Ra$_9$Hg$_2$Se$_9$ in No. 139 was studied in r2SCAN+rVV10, where its mean atomic volume equals 38 A^3/atom.